{"compound": "MgCdSSe", "space_group": "P3m1", "method": "HSE12", "theoretical direct band gap [eV]": 3.092}